Relaxed structures from a DFT study of Ge on Al's site at the Al core of the 30° Shockley partial in AlSb (F-43m)

They can include metastable forms and reference structures, such as a clean host or a free molecule. Learned potentials proposed many of the starting structures, and made any amorphous part.

The defect in the dipole's cell (Al287GeSb288, charge +1), relaxed in r2SCAN:
576
Lattice="23.3494 -21.4254 1.0394 22.1577 21.4254 -0.9375 0 0 17.4789" pbc="T T T"
Sb 13.611 10.245 -0.397
Al 16.154 11.117 -0.262
Al 31.293 11.137 -0.331
Sb 18.729 6.685 -0.211
Sb 26.307 6.67 -0.179
Al 21.259 7.562 -0.176
Al 28.822 7.554 -0.239
Sb 21.23 10.237 -0.19
Sb 28.789 10.226 -0.243
Al 23.756 11.122 -0.186
Sb 16.192 13.804 -0.233
Al 18.733 14.691 -0.156
Al 26.276 14.687 -0.181
Sb 23.867 3.106 -0.091
Al 18.799 4.012 -0.139
Al 26.38 3.998 -0.118
Sb 23.756 13.798 -0.147
Sb 18.806 17.368 -0.064
Sb 26.299 17.363 -0.097
Al 23.996 0.435 0.041
Al 16.573 0.455 0.048
Al 21.346 18.288 -0.038
Sb 14.119 -0.491 0.136
Al 14.142 -3.173 0.299
Al 29.268 -3.112 0.258
Sb 31.916 -7.551 0.427
Sb 34.466 -3.917 0.445
Al 11.686 -6.871 0.499
Al 34.463 -6.646 0.537
Sb 11.712 -4.241 0.507
Sb 9.136 -7.634 0.641
Al 6.645 -3.152 0.771
Ge 37.037 -3.066 0.913
Sb 6.699 -0.459 0.931
Al 4.252 0.486 1.043
Sb 44.908 -0.458 1.164
Al 42.417 0.463 1.23
Sb 37.174 -0.384 1.331
Sb 4.611 3.143 1.319
Al 7.179 4.01 1.395
Sb 7.238 6.69 1.496
Al 37.58 4.081 1.613
Sb 37.62 6.74 1.652
Al 9.789 7.543 1.704
Sb 12.44 3.071 1.826
Sb 35.08 3.237 1.799
Al 32.584 7.617 1.801
Sb 32.568 10.276 1.829
Al 12.342 11.152 1.766
Sb 14.911 6.681 1.87
Sb 30.092 6.679 1.937
Sb 17.43 10.246 1.938
Sb 10.438 -0.673 1.996
Al 14.968 4.002 1.953
Al 30.152 4.005 2.005
Sb 22.524 6.672 2.018
Al 17.447 7.566 1.961
Al 25.045 7.557 2.007
Sb 25.012 10.229 1.996
Al 19.965 11.126 1.992
Al 27.53 11.113 1.951
Sb 19.981 13.805 2.033
Sb 27.521 13.784 1.987
Al 22.511 14.697 2.049
Sb 32.715 -0.452 2.119
Sb 20.074 3.115 2.069
Sb 27.648 3.109 2.07
Al 22.596 3.999 2.082
Sb 22.563 17.374 2.143
Al 25.088 18.282 2.116
Sb 25.298 -0.458 2.221
Al 20.236 0.447 2.245
Al 27.806 0.438 2.183
Sb 17.73 -0.451 2.293
Al 12.822 0.444 2.253
Sb 20.408 -18.288 2.392
Al 22.93 -17.385 2.356
Sb 22.995 -14.711 2.44
Sb 22.929 -4.015 2.377
Al 17.877 -3.124 2.405
Al 25.449 -3.128 2.383
Al 17.974 -13.806 2.503
Al 25.523 -13.821 2.452
Sb 17.977 -11.136 2.532
Sb 25.548 -11.144 2.483
Al 28.08 -10.26 2.533
Al 20.494 -10.249 2.483
Sb 20.471 -7.576 2.466
Sb 28.073 -7.581 2.503
Al 15.421 -6.709 2.55
Al 22.99 -6.688 2.45
Sb 15.377 -4.034 2.499
Sb 30.571 -4.013 2.48
Al 30.604 -6.69 2.589
Al 10.4 -3.287 2.619
Al 33.088 -3.059 2.571
Al 35.017 0.707 2.648
Sb 33.163 -11.183 2.694
Al 12.935 -10.292 2.673
Sb 12.922 -7.629 2.709
Sb 35.71 -7.571 2.758
Al 7.874 -6.759 2.84
Sb 7.886 -4.095 2.905
Al 38.254 -6.728 2.965
Al 8.165 0.455 3.001
Sb 38.324 -4.028 3.084
Al 40.913 -3.121 3.152
Sb 3.084 -0.461 3.236
Al 0.595 0.462 3.3
Sb 41.159 -0.461 3.39
Al 38.661 0.393 3.51
Sb 8.502 3.082 3.563
Sb 38.802 3.096 3.743
Al 11.079 3.908 3.944
Sb 11.074 6.613 3.918
Al 36.366 7.607 3.858
Al 33.868 4.168 3.998
Sb 33.83 6.808 3.988
Al 13.609 7.548 4.032
Sb 13.611 10.245 3.977
Al 31.308 11.136 4.034
Al 28.83 7.567 4.127
Sb 28.796 10.239 4.125
Al 16.147 11.141 4.106
Sb 16.169 13.835 4.139
Sb 16.255 3.112 4.179
Sb 31.422 3.107 4.175
Al 18.789 4.001 4.236
Al 26.382 3.999 4.249
Sb 18.722 6.677 4.161
Sb 26.316 6.673 4.188
Al 21.253 7.56 4.196
Sb 21.23 10.237 4.18
Al 23.756 11.125 4.184
Sb 23.766 13.803 4.222
Al 18.715 14.7 4.216
Al 26.289 14.695 4.189
Al 31.506 0.415 4.339
Sb 23.871 3.109 4.276
Sb 18.761 17.377 4.316
Sb 26.342 17.375 4.27
Al 21.307 18.285 4.334
Sb 21.534 -0.453 4.418
Sb 29.012 -0.461 4.413
Al 16.407 0.448 4.446
Al 24.036 0.439 4.397
Sb 24.169 -18.287 4.537
Al 19.15 -17.399 4.595
Al 26.706 -17.384 4.552
Sb 26.782 -14.708 4.641
Al 21.733 -13.822 4.633
Sb 24.258 -7.58 4.644
Sb 19.15 -4.02 4.585
Sb 26.732 -4.024 4.589
Al 21.66 -3.124 4.553
Al 29.256 -3.121 4.634
Sb 13.879 -0.472 4.563
Sb 19.213 -14.72 4.671
Al 29.321 -13.825 4.711
Sb 21.75 -11.145 4.666
Sb 29.358 -11.142 4.731
Al 16.72 -10.257 4.728
Al 24.275 -10.256 4.664
Sb 16.698 -7.587 4.718
Al 19.209 -6.692 4.653
Al 26.786 -6.697 4.674
Al 14.099 -3.142 4.674
Sb 14.215 -11.163 4.825
Sb 31.912 -7.561 4.797
Sb 34.474 -3.912 4.798
Al 31.898 -10.257 4.854
Al 11.626 -6.699 4.876
Al 34.443 -6.621 4.904
Sb 11.591 -4.002 4.892
Sb 9.13 -7.621 5.01
Al 6.71 -3.158 5.136
Sb 6.977 -0.475 5.241
Al 37.035 -3.079 5.276
Al 35.107 0.716 5.257
Al 4.45 0.455 5.375
Sb 44.823 -0.46 5.557
Al 42.33 0.457 5.641
Sb 37.43 -0.465 5.718
Sb 4.641 3.127 5.679
Al 7.198 4.001 5.744
Sb 7.249 6.684 5.854
Al 37.606 4.079 5.953
Sb 37.631 6.74 6.02
Sb 35.115 3.236 6.131
Al 9.795 7.545 6.066
Al 12.34 11.169 6.134
Sb 12.4 3.046 6.219
Sb 14.898 6.664 6.245
Al 32.58 7.623 6.201
Sb 32.566 10.281 6.21
Al 14.945 3.979 6.332
Al 30.143 4.01 6.341
Sb 30.086 6.683 6.305
Al 17.435 7.562 6.329
Sb 17.422 10.246 6.301
Al 27.529 11.108 6.322
Sb 20.08 3.117 6.437
Sb 27.641 3.108 6.439
Sb 22.526 6.673 6.386
Al 25.047 7.556 6.373
Sb 25.01 10.228 6.365
Al 19.96 11.125 6.36
Sb 19.978 13.804 6.396
Sb 27.514 13.779 6.363
Al 22.509 14.698 6.412
Sb 32.951 -0.394 6.478
Al 22.6 4 6.451
Sb 22.562 17.375 6.497
Al 25.089 18.287 6.468
Sb 17.76 -0.457 6.594
Sb 25.266 -0.462 6.613
Al 20.258 0.447 6.578
Al 27.763 0.437 6.585
Al 22.912 -17.386 6.731
Sb 20.387 -18.292 6.768
Sb 22.988 -14.711 6.812
Al 25.515 -13.814 6.824
Sb 20.469 -7.575 6.842
Al 22.988 -6.69 6.824
Sb 15.38 -4.04 6.84
Sb 22.925 -4.017 6.753
Sb 30.585 -3.991 6.85
Al 17.88 -3.128 6.759
Al 25.445 -3.13 6.756
Al 12.666 0.426 6.806
Al 17.979 -13.802 6.871
Sb 17.979 -11.133 6.906
Sb 25.547 -11.138 6.853
Al 28.08 -10.253 6.905
Al 20.495 -10.247 6.856
Sb 28.08 -7.573 6.873
Al 15.427 -6.713 6.904
Al 33.11 -3.039 6.905
Al 12.935 -10.295 7.008
Sb 12.925 -7.634 7.003
Al 30.612 -6.674 6.956
Sb 33.166 -11.183 7.061
Sb 35.708 -7.557 7.121
Al 7.868 -6.77 7.219
Al 10.374 -3.283 7.194
Sb 7.863 -4.11 7.312
Al 38.252 -6.696 7.365
Sb 38.306 -4.015 7.464
Sb 3.126 -0.454 7.527
Al 40.865 -3.126 7.554
Al 0.631 0.462 7.614
Al 8.004 0.483 7.557
Sb 10.371 -0.666 7.81
Sb 41.061 -0.453 7.818
Al 38.561 0.483 7.968
Sb 8.464 3.112 7.954
Sb 38.789 3.153 8.134
Al 36.363 7.615 8.224
Al 11.056 3.924 8.327
Al 33.862 4.059 8.345
Sb 11.065 6.624 8.291
Sb 33.853 6.729 8.35
Sb 13.61 10.249 8.343
Al 13.603 7.553 8.401
Al 31.294 11.135 8.406
Sb 16.276 3.114 8.546
Sb 31.387 3.137 8.533
Sb 18.727 6.69 8.528
Al 28.823 7.554 8.5
Sb 21.226 10.241 8.549
Sb 28.789 10.225 8.496
Al 16.151 11.133 8.478
Sb 16.18 13.817 8.507
Al 31.596 0.477 8.619
Sb 23.868 3.106 8.648
Al 18.798 4.016 8.601
Al 26.381 3.997 8.621
Sb 26.308 6.669 8.56
Al 21.257 7.566 8.563
Al 23.753 11.124 8.554
Sb 23.752 13.8 8.593
Al 18.721 14.7 8.583
Al 26.272 14.688 8.559
Sb 26.293 17.363 8.642
Sb 29.093 -0.45 8.747
Sb 18.789 17.376 8.675
Al 21.329 18.286 8.702
Sb 21.487 -0.452 8.8
Al 23.997 0.435 8.781
Al 16.573 0.456 8.787
Sb 24.177 -18.288 8.896
Al 26.715 -17.387 8.907
Al 21.648 -3.123 8.925
Sb 14.119 -0.49 8.875
Al 19.149 -17.388 8.975
Sb 19.215 -14.712 9.045
Sb 26.785 -14.711 9.001
Al 21.733 -13.818 9.006
Sb 21.755 -11.142 9.036
Al 24.278 -10.252 9.036
Sb 24.265 -7.577 9.014
Al 19.196 -6.688 9.025
Al 26.792 -6.69 9.042
Sb 19.134 -4.014 8.958
Sb 26.739 -4.015 8.959
Al 14.142 -3.172 9.039
Al 29.263 -3.115 8.997
Al 29.327 -13.836 9.073
Sb 29.359 -11.15 9.098
Al 16.709 -10.254 9.099
Sb 16.682 -7.582 9.092
Sb 14.193 -11.141 9.194
Al 31.896 -10.259 9.22
Sb 31.909 -7.563 9.165
Al 11.686 -6.872 9.238
Sb 11.713 -4.242 9.247
Sb 34.463 -3.91 9.16
Al 34.437 -6.615 9.268
Sb 9.136 -7.635 9.379
Al 6.641 -3.153 9.511
Al 37.019 -3.06 9.652
Sb 6.698 -0.46 9.67
Al 4.251 0.486 9.782
Sb 44.903 -0.46 9.903
Al 42.408 0.453 9.968
Sb 37.191 -0.401 10.099
Sb 4.61 3.142 10.059
Al 7.179 4.01 10.134
Sb 7.238 6.69 10.236
Al 37.578 4.085 10.352
Sb 37.622 6.744 10.392
Al 9.789 7.545 10.443
Sb 35.072 3.264 10.544
Al 32.585 7.62 10.54
Al 12.341 11.168 10.502
Sb 12.44 3.072 10.566
Sb 14.91 6.683 10.608
Sb 32.568 10.279 10.567
Sb 10.437 -0.673 10.735
Al 14.968 4.004 10.693
Al 30.154 4.006 10.742
Sb 30.093 6.681 10.676
Al 17.445 7.572 10.701
Al 25.046 7.557 10.745
Sb 25.011 10.23 10.734
Sb 17.426 10.254 10.678
Al 19.962 11.131 10.733
Al 27.53 11.113 10.689
Sb 27.52 13.784 10.725
Sb 20.074 3.116 10.807
Sb 27.65 3.109 10.809
Al 22.596 4 10.821
Sb 22.524 6.673 10.756
Sb 19.975 13.809 10.771
Al 22.505 14.699 10.789
Sb 32.738 -0.447 10.858
Al 27.808 0.438 10.922
Sb 22.554 17.375 10.882
Al 25.081 18.282 10.856
Sb 17.73 -0.451 11.032
Sb 25.3 -0.458 10.961
Al 12.822 0.445 10.993
Al 20.236 0.448 10.984
Sb 20.404 -18.294 11.132
Al 22.924 -17.387 11.096
Sb 22.931 -4.014 11.118
Al 17.878 -3.124 11.144
Al 25.452 -3.127 11.125
Sb 22.994 -14.712 11.18
Al 17.974 -13.802 11.243
Al 25.522 -13.822 11.191
Sb 25.547 -11.145 11.223
Al 20.495 -10.246 11.223
Sb 20.472 -7.574 11.206
Sb 28.071 -7.582 11.243
Al 22.992 -6.687 11.19
Sb 15.378 -4.033 11.238
Sb 30.561 -4.011 11.223
Sb 17.979 -11.133 11.271
Al 28.078 -10.261 11.271
Al 15.421 -6.708 11.289
Al 30.601 -6.688 11.323
Al 33.08 -3.069 11.265
Al 35.052 0.727 11.348
Sb 33.164 -11.182 11.431
Al 12.937 -10.292 11.412
Sb 12.922 -7.629 11.449
Al 10.4 -3.288 11.357
Sb 35.713 -7.557 11.482
Al 7.874 -6.76 11.579
Sb 7.885 -4.096 11.643
Al 38.259 -6.7 11.721
Al 8.164 0.455 11.739
Sb 38.326 -4.02 11.817
Al 40.888 -3.136 11.907
Sb 3.084 -0.461 11.975
Al 0.595 0.461 12.036
Sb 41.155 -0.469 12.131
Al 38.661 0.409 12.225
Sb 8.502 3.082 12.302
Sb 38.805 3.105 12.485
Al 36.368 7.61 12.598
Al 11.079 3.909 12.684
Al 33.865 4.186 12.737
Sb 11.075 6.614 12.657
Sb 33.828 6.822 12.732
Sb 13.611 10.248 12.712
Al 13.609 7.55 12.77
Al 31.309 11.136 12.774
Sb 16.255 3.112 12.918
Sb 31.424 3.113 12.914
Sb 18.723 6.677 12.899
Sb 26.317 6.673 12.927
Al 21.254 7.56 12.934
Al 28.831 7.568 12.866
Sb 21.23 10.237 12.917
Sb 28.796 10.239 12.864
Al 16.147 11.141 12.854
Al 23.757 11.125 12.923
Sb 16.169 13.834 12.885
Al 26.289 14.695 12.927
Sb 23.872 3.11 13.014
Al 18.79 4.001 12.974
Al 26.383 4 12.987
Sb 23.766 13.803 12.96
Al 18.715 14.699 12.961
Sb 26.342 17.375 13.007
Al 24.037 0.44 13.136
Al 31.513 0.42 13.063
Sb 18.762 17.377 13.059
Al 21.307 18.285 13.081
Sb 21.534 -0.453 13.157
Sb 29.018 -0.457 13.153
Al 16.407 0.448 13.185
Sb 24.168 -18.287 13.275
Al 19.149 -17.394 13.332
Al 26.705 -17.384 13.291
Sb 19.151 -4.019 13.325
Sb 26.735 -4.021 13.335
Al 21.66 -3.124 13.293
Sb 13.879 -0.472 13.302
Sb 19.216 -14.716 13.41
Sb 26.782 -14.708 13.38
Al 21.734 -13.819 13.372
Al 29.321 -13.824 13.45
Sb 21.752 -11.143 13.405
Al 24.276 -10.253 13.404
Sb 24.26 -7.578 13.385
Al 19.21 -6.691 13.393
Al 26.788 -6.695 13.414
Al 14.099 -3.143 13.412
Al 29.26 -3.116 13.375
Sb 29.359 -11.141 13.47
Al 16.721 -10.254 13.468
Sb 16.699 -7.586 13.458
Sb 31.914 -7.558 13.532
Sb 34.477 -3.909 13.513
Sb 14.216 -11.161 13.566
Al 31.899 -10.255 13.59
Al 11.626 -6.699 13.615
Al 34.444 -6.617 13.627
Sb 11.591 -4.002 13.63
Sb 9.13 -7.622 13.749
Al 6.71 -3.158 13.874
Al 37.039 -3.075 13.986
Sb 6.977 -0.475 13.98
Al 35.11 0.736 13.962
Al 4.45 0.455 14.113
Sb 44.828 -0.46 14.298
Sb 37.424 -0.462 14.434
Al 42.337 0.459 14.363
Sb 4.642 3.128 14.418
Al 7.198 4.002 14.484
Sb 7.249 6.685 14.592
Al 37.607 4.082 14.69
Sb 37.632 6.742 14.763
Al 9.796 7.545 14.805
Sb 35.115 3.245 14.866
Al 32.579 7.627 14.946
Al 12.342 11.161 14.872
Sb 12.4 3.045 14.958
Sb 14.898 6.662 14.982
Sb 30.086 6.685 15.046
Sb 17.427 10.237 15.041
Sb 32.566 10.284 14.953
Al 14.945 3.977 15.071
Al 30.143 4.011 15.079
Sb 22.527 6.672 15.124
Al 17.438 7.556 15.069
Al 25.048 7.555 15.112
Sb 25.011 10.228 15.103
Al 19.964 11.12 15.1
Al 27.53 11.108 15.061
Sb 19.985 13.799 15.134
Sb 27.516 13.778 15.101
Sb 32.962 -0.37 15.21
Sb 20.08 3.116 15.175
Sb 27.641 3.11 15.179
Al 22.601 4 15.189
Al 22.514 14.696 15.153
Sb 22.571 17.373 15.236
Al 25.096 18.287 15.208
Sb 17.76 -0.457 15.333
Al 20.258 0.447 15.317
Al 27.763 0.439 15.321
Sb 25.267 -0.461 15.352
Sb 20.388 -18.291 15.504
Al 22.914 -17.384 15.469
Sb 22.925 -4.016 15.493
Al 17.88 -3.128 15.498
Al 25.444 -3.129 15.497
Al 12.666 0.426 15.545
Sb 22.989 -14.709 15.551
Al 17.981 -13.8 15.61
Al 25.517 -13.812 15.563
Sb 17.98 -11.131 15.646
Sb 25.55 -11.135 15.593
Al 20.496 -10.246 15.596
Al 28.084 -10.249 15.644
Sb 20.469 -7.574 15.582
Sb 28.086 -7.568 15.613
Al 15.427 -6.713 15.644
Al 22.989 -6.689 15.564
Sb 15.38 -4.04 15.579
Sb 30.603 -3.984 15.598
Al 33.128 -3.009 15.606
Al 12.935 -10.294 15.748
Sb 12.925 -7.633 15.743
Al 30.621 -6.669 15.691
Sb 33.166 -11.182 15.798
Sb 35.707 -7.561 15.851
Al 10.374 -3.283 15.933
Al 7.869 -6.77 15.958
Al 38.246 -6.719 16.12
Sb 7.864 -4.11 16.05
Sb 38.316 -4.006 16.201
Al 40.896 -3.111 16.307
Sb 3.129 -0.454 16.267
Al 8.004 0.483 16.296
Al 0.635 0.464 16.352
Sb 10.371 -0.666 16.549
Sb 41.08 -0.445 16.555
Al 38.577 0.468 16.66
Sb 8.464 3.112 16.693
Sb 38.784 3.141 16.875
Sb 11.065 6.623 17.03
Al 36.362 7.615 16.963
Al 11.056 3.923 17.066
Al 33.865 4.053 17.083
Sb 33.854 6.724 17.093
Al 13.604 7.548 17.14
Al 31.591 0.48 17.348
Sb 16.276 3.113 17.285
Sb 31.386 3.139 17.274
Sb 21.486 -0.452 17.539
Sb 29.09 -0.448 17.485
Sb 24.18 -18.286 17.634
Al 26.717 -17.385 17.646
Al 19.148 -17.394 17.711
Sb 26.788 -14.708 17.74
Al 21.733 -13.82 17.745
Sb 19.133 -4.015 17.697
Sb 26.743 -4.014 17.698
Al 21.646 -3.123 17.664
Sb 19.213 -14.717 17.783
Al 29.331 -13.833 17.812
Sb 21.755 -11.144 17.775
Sb 29.364 -11.145 17.838
Al 16.708 -10.255 17.838
Al 24.279 -10.252 17.775
Sb 16.681 -7.583 17.832
Sb 24.266 -7.576 17.753
Al 19.195 -6.689 17.764
Al 26.794 -6.689 17.781
Sb 14.192 -11.141 17.935
Al 31.904 -10.255 17.959
